DFT results

monoclinic BaCaMn4As4 (barium calcium manganese arsenide) (space group Pm, no. 6), +2% (001) biaxial strain, out-of-plane dimension fixed by DFT-r2SCAN => computed bandgap 0.00 eV
monoclinic intermetallic Co3Au3Sn2 (space group Pm, no. 6), under uniaxial strain of +2% in the [010] direction by DFT-PBEsol => net magnetization 0.00 μB per atom
orthorhombic intermetallic TaMoIr2Co4 (space group Amm2, no. 38) by SevenNet-0 (machine-learned potential) => volume per atom 13.1 Å3/atom
rhombohedral intermetallic Y4Zn3In (space group R-3m, no. 166), biaxial ε∥ = +1%, (11-20) plane by DFT-r2SCAN => near-Fermi-level density of states (DOS, window half-width ≈ 0.2 eV) 0.765 states/eV per atom, energy relative to the unstrained structure 1.791 meV per atom, mean in-plane normal stress in the tension-positive convention 1.313 GPa
cubic NaRb2NF6 (space group Fm-3m, no. 225) by r2SCAN+D3(BJ) => electron effective mass m* 1.55 m0
trigonal intermetallic Co3CuAl6 (space group P3m1, no. 156) by DFT-PBEsol => near-Fermi-level density of states (DOS, window half-width ≈ 0.2 eV) 0.638 states/eV per atom
monoclinic CrCsP2S7 (space group C2, no. 5) by PBEsol+DMFT => max. long-lived d moment (PM state) 3.112 Bohr magnetons, largest unscreened (instantaneous) d-shell local moment 3.311 Bohr magnetons
triclinic Sc2BaTe4O12 (space group P-1, no. 2), under uniaxial strain of -1.2% in the [100] direction by DFT-PBEsol => volume per atom 16.5 Å3/atom
cubic intermetallic Ir2HgGa (space group Fm-3m, no. 225) by DFT-r2SCAN => near-Fermi-level density of states (DOS, window half-width ≈ 0.2 eV) 0.312 states/eV per atom, Fermi velocity averaged over the Fermi surface 7.558 10⁵ m/s, polycrystalline shear modulus in the Voigt-Reuss-Hill approximation 12.36 GPa, Young's modulus (Voigt–Reuss–Hill average) 36.40 GPa, stiffness matrix element C11 269.6 GPa, stiffness matrix element C12 192.3 GPa
perfluoronaphthalene (C10F8), under uniaxial strain of +2.4% in the [010] direction, other dimensions fixed by HSE06+D3(BJ) (remark: doubtful) => harmonic mean of the directional hole effective masses 8.604 m0
monoclinic C2N4O4Se3 (space group C2/c, no. 15) by rVV10 => volume per atom 15.9 Å3/atom
orthorhombic LiSr2AgP2 (lithium strontium silver phosphide) (space group Amm2, no. 38) by DFT-PBEsol => harmonic mean of the directional hole effective masses 0.197 m0, energy per atom referenced to the P-6m2 atomic arrangement 0.765 meV per atom
tetragonal LaOs2Hg2C (lanthanum osmium mercury carbide) (space group P4/mmm, no. 123) by DFT-r2SCAN => volume per atom 18.3 Å3/atom
rhombohedral lanthanum aluminate (space group R-3c, no. 167), biaxial ε∥ = -1%, (10-10) plane by DFT-HSE06 => computed lowest direct bandgap 5.207 eV, energy relative to the unstrained structure 3.121 meV per atom, mean in-plane normal stress in the tension-positive convention -4.429 GPa [experiment: unstrained LaAlO3 (perovskite, R-3c): band gap 5.6 eV]
Rb2Li2ZrS4 (space group P1) by DFT-PBEsol (remark: doubtful) => electron effective mass m* 4.91 m0
trigonal intermetallic IrNi4Ag (space group P3m1, no. 156) by PBEsol+DMFT => computed bandgap 0.00 eV
triclinic Ta2PbO2F8 (space group P-1, no. 2), with the lattice vectors of PbV2O2F8 by DFT-HSE06 => computed lowest direct bandgap 5.912 eV
orthorhombic SnCd2SeTe2 (space group Immm, no. 71) by DFT-r2SCAN (remark: doubtful: it includes the strain energy of another functional's geometry) => formation energy from the elements -0.41 eV/atom
monoclinic TiSc4AsTe2 (space group P2/m, no. 10) by DFT-PBEsol (remark: not the ground state; without LO-TO splitting) => highest optical phonon frequency at Γ 261 1/cm
MgZn5Te6 (space group P3m1) by DFT-PBEsol => mass density 5.367 g/cm3, mean nearest-neighbour distance 2.639 Å, lattice parameter a 4.324 Å, c-axis length 21.34 Å, average of the 4 shortest interatomic distances from the Te site 2.655 Å
tetragonal MoCo3Si2 (molybdenum cobalt silicide) (space group P4/mmm, no. 123), with the lattice vectors of MoRu3Si2 by r2SCAN-L => computed bandgap 0.00 eV
Cr2NbTe6 (space group P-31m) by PBEsol+DMFT (remark: not the ground state) => max. long-lived d moment (PM state) 2.936 Bohr magnetons, largest unscreened (instantaneous) d-shell local moment 3.244 Bohr magnetons
RbAg2AuSe2 (space group C2/m) by GW (G0W0@r2SCAN) => computed bandgap 2.65 eV
trigonal InSnO3 (indium tin oxide) (space group P-31m, no. 162) by AM05 (remark: doubtful: it includes the strain energy of another functional's geometry) => formation energy from the elements -1.35 eV/atom
Hf2NbTl (space group Cmcm) by DFT (LDA) (remark: doubtful: it includes the strain energy of another functional's geometry) => formation energy from the elements -0.03 eV/atom
tetragonal YCu2O4 (yttrium copper oxide) (space group I41/a, no. 88) by DFT-PBEsol => formation energy from the elements -1.77 eV/atom
AgBC4PN3 (space group R3m), +2.4% uniaxial strain along [11-20] by DFT-r2SCAN (remark: doubtful) => harmonic mean of the directional hole effective masses 2.226 m0
Sr2Zn2GeSn (space group P-6m2) by PBEsol+SOC => near-Fermi-level density of states (DOS, window half-width ≈ 0.2 eV) 0.288 states/eV per atom
tetragonal intermetallic Pd7Cu (space group I4/mmm, no. 139) by optB88-vdW => near-Fermi-level density of states (DOS, window half-width ≈ 0.2 eV) 1.472 states/eV per atom
RbIrS2 (space group P-3m1) by TM => electron effective mass m* 0.44 m0
tetragonal CaRuO4 (calcium ruthenium oxide) (space group I41/amd, no. 141) by MACE-MPA-0 (machine-learned potential) => lowest zone-center optical phonon frequency (negative if imaginary) 78.43 1/cm
orthorhombic intermetallic MgIrSn2 (space group Cmcm, no. 63) by DFT-PBEsol => formation energy from the elements -0.37 eV/atom